Calculated properties

We ran r2SCAN meta-GGA on Sc3MgB4F [P3m1] and found that its volume is 12.5 Å³ per atom.
When BeSi$_{2}$CN$_{2}$ [#8] is calculated with HSE06 hybrid DFT, the volume is 8.9 Å³ per atom.